Computed values

* tetragonal ZrCoNi6 in P4/mmm, No. 123: r2SCAN net magnetization 0.50 μB per atom
* Pt3Ni4 in Immm: BEEF-vdW net magnetization 0.56 μB per atom
* Ti3Au4Al in I4/mmm, (100) surface, 4.4 Å film: HSE06 net magnetization 0.51 μB per atom
* monoclinic Fe2Pt2Ni7 in C2/m, No. 12: r2SCAN net magnetization 1.07 μB per atom